DFT results

We ran Stillinger-Weber (force field) on Zn2Hg2SeTe3 in Pmm2, #25 and found that its average volume per atom is 29 A^3/atom. We ran PBEsol on Ru5Ni3 in Pmm2, #25 (-2.4% isotropic strain within the (001) plane) and found that its cell length a is 2.587 Å, its b-axis length is 4.027 Å, its c-axis lattice parameter is 9.253 Å, its crystallographic density Dx is 11.74 g/cm^3, its mean NN distance is 2.514 Å and its minimum distance from Ni to its nearest neighbors is 2.502 Å. We ran PBE0 on ordered Hf0.5Zr0.5O2 in P-4m2, #115 (-0.5% isotropic strain within the (110) plane) and found that its computed band gap is 6.7 eV. When TaRuIrCo in Pmmm, #47 (+0.8% strain applied along the [100] axis) is calculated with r²SCAN, the cell length a is 3.799 Å, the b-axis length is 3.790 Å, the c-axis lattice parameter is 3.843 Å, the crystallographic density Dx is 16.00 g/cm^3, the mean NN distance is 2.683 Å and the minimum distance from Ru to its nearest neighbors is 2.683 Å. We ran r²SCAN on LaCr2B6 in Immm, #71 and found that its crystallographic density Dx is 5.953 g/cm^3, its mean NN distance is 1.986 Å, its cell length a is 3.088 Å, its b-axis length is 6.621 Å, its c-axis lattice parameter is 8.396 Å and its mean La-site bond distance (CN = 26) is 3.072 Å. When Mg3ZnSn2O8 in R-3m, #166 (+1.6% strain applied along the [0001] axis) is calculated with PBEsol (remark: doubtful), the hole effective mass (harmonic mean over directions) is 1.886 m_e. We ran PBEsol on LaPb3 in Pm-3m, #221 and found that its crystallographic density Dx is 10.87 g/cm^3, its mean NN distance is 3.451 Å, its cell length a is 4.880 Å and its mean La-site bond distance (CN = 12) is 3.451 Å. Experimentally, it has a = 4.893 Å (cubic). We ran PBE on PtPd2 in Immm, #71 and found that its average volume per atom is 15 A^3/atom. We ran PET-MAD-S 1.6 (machine-learned potential) on HfTaAlC in P-3m1 (remark: without LO-TO splitting) and found that its highest-frequency Γ mode without LO–TO splitting is 624 cm^-1. We ran PET-OMat-S (machine-learned potential) on In2GaSb3 in Pm, #6 (+1.5% strain applied along the [001] axis) and found that its average volume per atom is 35 A^3/atom. When a nanosheet of SnZnSeTe is calculated with LDA (remark: doubtful), the workfunction is 5.1 eV. We ran PW91 on LaS in Fm-3m, #225 (constrained to the YS lattice) and found that its D(E) averaged from about 0.2 eV below to about 0.2 eV above EF is 0.452 states/eV per atom and its mean magnitude of the group velocity on the Fermi surface is 8.423 10⁵ m/s. We ran LDA on InGaAsSb in R3m (-2% biaxial strain in the (0001) plane) and found that its D(E) averaged from about 0.2 eV below to about 0.2 eV above EF is 0.128 states/eV per atom, its strain-induced change in total energy is 7.505 meV/atom and its mean biaxial stress (tension positive) is -2.139 GPa. When Co2PdFe in P2_1/m, #11 is calculated with optB88-vdW, the D(E) averaged from about 0.2 eV below to about 0.2 eV above EF is 1.098 states/eV per atom, the spin polarization near the Fermi level is -70.60 % and the largest single-site spin moment (m_max) is 2.573 μB. We ran PBEsol on LaNi2 in P6/mmm, #191 and found that its softest optical mode frequency at q = 0 (negative if unstable) is 105.2 cm^-1. When a nanosheet of GeBiSbS4 is calculated with MS2 (remark: doubtful: the gap is so narrow that the bands may be crossed or inverted), the computed Eg^dir is 0.499 eV. We ran PET-OMat-S (machine-learned potential) on YGa2N3 in C2/c (remark: without LO-TO splitting) and found that its highest-frequency Γ mode without LO–TO splitting is 631 cm^-1. We ran AM05 on B2Te5 in I4/m, #87 and found that its average volume per atom is 26 A^3/atom. When LiAg in P3m1, #156 is calculated with WC, the D(E) averaged from about 0.2 eV below to about 0.2 eV above EF is 0.325 states/eV per atom and the mean magnitude of the group velocity on the Fermi surface is 9.797 10⁵ m/s. We ran HSEsol on YScTa2O8 in P2, #3 (-1.6% isotropic strain within the (001) plane) and found that its computed Eg^dir is 5.801 eV. We ran LDA on dolomite-type SrB2SnO6 and found that its orientationally averaged electronic relative permittivity εr,∞ is 3.293, its mean long-wavelength refractive index is 1.815 and its extraordinary minus ordinary refractive index is -0.154. We ran PBE on a nanosheet of ordered GeS0.5Se0.5 (ε_biax = +2% in plane) and found that its mean NN distance is 2.470 Å, its thickness t measured between outermost atomic centres is 2.612 Å, its minimum distance from Se to its nearest neighbors is 2.545 Å and its maximum distance from Se to its first-shell neighbors is 2.643 Å. When Rb2Ag4Co2O5 in P2_1/c, #14 is calculated with PBE+U, the net magnetic moment μ is 0.0 μ_B/atom. We ran MACE-MPA-0 (machine-learned potential) on Cr2MoCN2 in Amm2, #38 (pressurized to 4 GPa) and found that its average volume per atom is 9 A^3/atom.